When InSe (space group I4/mmm) (-3% biaxial strain in the (110) plane, other dimensions held) is calculated with DFT (PBEsol), the density of states within about 0.2 eV of the Fermi level is 0.139 states/eV per atom, the energy relative to the unstrained cell is 24.32 meV/atom and the mean in-plane stress, positive in tension is -5.854 GPa. When NaAc2FeSe6 (space group Fm-3m, No. 225) is calculated with r2SCAN+rVV10, the density of states within about 0.2 eV of the Fermi level is 0.429 states/eV per atom and the largest spin moment on one atom is 2.885 μB. When WNb2Ge2Si4 (space group C2/m, No. 12) (+2% [001] uniaxial strain) is calculated with DFT (PBEsol), the density of states within about 0.2 eV of the Fermi level is 0.276 states/eV per atom, the energy relative to the unstrained cell is 6.374 meV/atom and the uniaxial stress, positive in tension is 6.878 GPa. When CaLaFe4Si4 (space group P4/mmm, No. 123) is calculated with DFT (r2SCAN), the density of states within about 0.2 eV of the Fermi level is 0.722 states/eV per atom, the shear modulus (Hill average) is 74.48 GPa, the Young's modulus (Hill average) is 181.9 GPa, the elastic constant C11 is 245.7 GPa, the elastic constant C12 is 67.43 GPa and the elastic constant C13 is 65.35 GPa. When MnP-type IrSi ((001)-plane biaxial strain: +0.5%) is calculated with DFT (PBEsol), the density of states within about 0.2 eV of the Fermi level is 0.438 states/eV per atom, the energy relative to the unstrained cell is 0.732 meV/atom and the mean in-plane stress, positive in tension is 1.829 GPa. When Co2NiIn2 (space group R3m) is calculated with PBEsol+SOC, the density of states within about 0.2 eV of the Fermi level is 1.310 states/eV per atom, the largest spin moment on one atom is 1.517 μB and the largest orbital moment on one atom, in size is 0.115 μB. We ran GFN1-xTB (tight binding) on SnSi8C (space group R3m, No. 160) (-0.8% [11-20] uniaxial strain) and found that its density of states within about 0.2 eV of the Fermi level is 0.146 states/eV per atom. When ordered Hf0.5Ti0.5N (space group Pmmn, No. 59) (with the lattice vectors of HfZrN2) is calculated with MS2, the density of states within about 0.2 eV of the Fermi level is 0.394 states/eV per atom. We ran DFT (r2SCAN) on Ni3Cu2Zn3 (space group Immm, No. 71) and found that its density of states within about 0.2 eV of the Fermi level is 0.345 states/eV per atom. We ran TASK on VHfNbS6 (space group R3, No. 146) and found that its density of states within about 0.2 eV of the Fermi level is 0.378 states/eV per atom, its spin polarisation near the Fermi level is 99.89 % and its largest spin moment on one atom is 1.833 μB. We ran DFT (r2SCAN) on AgCu (space group P21/m, No. 11) (-0.75% [001] uniaxial strain) and found that its density of states within about 0.2 eV of the Fermi level is 0.301 states/eV per atom, its energy relative to the unstrained cell is 0.316 meV/atom and its uniaxial stress, positive in tension is -0.681 GPa. When Ti3Mn2Pd (space group P4/mmm, No. 123) is calculated with BEEF-vdW (remark: doubtful: the average over energy may be far from the value at the Fermi level itself, and can even change the other way), the density of states within about 0.2 eV of the Fermi level is 0.431 states/eV per atom. When Hf5Ga2C3 (space group R-3m, No. 166) is calculated with DFT (r2SCAN), the density of states within about 0.2 eV of the Fermi level is 0.244 states/eV per atom. When LaFe2AlO6 (space group P4/mmm, No. 123) is calculated with WC, the density of states within about 0.2 eV of the Fermi level is 0.407 states/eV per atom, the spin polarisation near the Fermi level is -36.29 % and the largest spin moment on one atom is 2.506 μB. We ran rev-vdW-DF2 on Sn2ZrS4Te2 (space group P-3m1, No. 164) (under 6 GPa pressure) and found that its density of states within about 0.2 eV of the Fermi level is 0.398 states/eV per atom. We ran DFT (r2SCAN) on Cr2Rh2C (space group R-3m, No. 166) and found that its density of states within about 0.2 eV of the Fermi level is 0.858 states/eV per atom. We ran DFT (LDA) on PtCu3Al4 (space group P4/mmm, No. 123) and found that its density of states within about 0.2 eV of the Fermi level is 0.238 states/eV per atom. When Zr5S4 (space group I4/m, No. 87) is calculated with vdW-DF3-opt2, the density of states within about 0.2 eV of the Fermi level is 0.734 states/eV per atom. We ran OFR2 on hcp Ru and found that its density of states within about 0.2 eV of the Fermi level is 0.804 states/eV per atom and its mean Fermi velocity is 6.505 10⁵ m/s. When AuAsSe (space group P21/m, No. 11) (under 3 GPa pressure) is calculated with hybrid DFT (HSE06) (remark: doubtful), the density of states within about 0.2 eV of the Fermi level is 0.302 states/eV per atom. When TiPdNiAl (space group P-6m2, No. 187) ((10-10)-plane biaxial strain: +1%) is calculated with DFT (PBEsol) (remark: doubtful: the differences between the cells may be largely numerical noise or rounding), the density of states within about 0.2 eV of the Fermi level is 0.742 states/eV per atom. We ran LAK on ZrMo2SiC4 (space group P3m1, No. 156) and found that its density of states within about 0.2 eV of the Fermi level is 0.311 states/eV per atom. When TiAgCu2 (space group Pmm2, No. 25) (with the lattice vectors of CoAgCu2) is calculated with r2SCAN+rVV10 (remark: doubtful), the density of states within about 0.2 eV of the Fermi level is 0.370 states/eV per atom. We ran DFT (PBEsol) on NbCr2InB4 (space group Pmmm, No. 47) (with the lattice vectors of VCr2InB4) and found that its density of states within about 0.2 eV of the Fermi level is 0.448 states/eV per atom. When Nb3Sb2 (space group R-3m, No. 166) is calculated with DFT (PBEsol), the density of states within about 0.2 eV of the Fermi level is 0.690 states/eV per atom. We ran r2SCAN+SOC on Nb6ZnBi2 (space group P-62m) and found that its density of states within about 0.2 eV of the Fermi level is 0.615 states/eV per atom. We ran DFT (PBEsol) on Ca4Mn3Zn (space group Pmm2) and found that its density of states within about 0.2 eV of the Fermi level is 0.977 states/eV per atom, its spin polarisation near the Fermi level is -49.88 % and its largest spin moment on one atom is 3.521 μB. We ran DFT (LDA) on A15 Ti3Ir (-1% [001] uniaxial strain) and found that its density of states within about 0.2 eV of the Fermi level is 1.348 states/eV per atom, its energy relative to the unstrained cell is 0.238 meV/atom and its uniaxial stress, positive in tension is -0.577 GPa. We ran DFT (PBEsol) on YSe (space group P63mc, No. 186) and found that its density of states within about 0.2 eV of the Fermi level is 1.720 states/eV per atom, its mean Fermi velocity is 1.651 10⁵ m/s and its energy relative to the rocksalt structure is 582.6 meV/atom. We ran SG4 on V4Re3 (space group R-3m, No. 166) and found that its density of states within about 0.2 eV of the Fermi level is 0.475 states/eV per atom. We ran PBEsol+SOC on PuTe (space group Pm-3m, No. 221) and found that its density of states within about 0.2 eV of the Fermi level is 2.140 states/eV per atom, its largest spin moment on one atom is 5.206 μB and its largest orbital moment on one atom, in size is 2.306 μB. We ran optB88-vdW on Zr2Ti2Ag (space group Cmmm) and found that its density of states within about 0.2 eV of the Fermi level is 1.147 states/eV per atom.